Calculated properties

| Formula | Method | Resistivity × MFP, worst axis [×10⁻¹⁶ Ω m²] |
|---|---|---|
| 9R Na | r²SCAN | 14.6 |